Crystal & Space group & Case & Theory & Result \\
\hline
alpha-aluminium oxide & No. 167 & La incorporated on the Al sublattice paired with Zn incorporated on the Al sublattice (La$_\text{Al}$–Zn$_\text{Al}$), charge -1, atom: Zn with 6 O at 1.91 to 2.27 Å, part of the defect & DFT-r2SCAN & ground-state q$_{Bader}$(Zn) 1.35 e \\
cubic zinc(II) sulfide & - & Sc incorporated on the Zn sublattice (Sc$_\text{Zn}$), charge +1, atom: Zn with 4 S at 2.31 to 2.38 Å, 3.9 Å from the defect & DFT-r2SCAN & ground-state q$_{Bader}$(Zn) 0.94 e; shift in the QTAIM atomic charge of Zn from its value in the defect-free crystal 0.00 e \\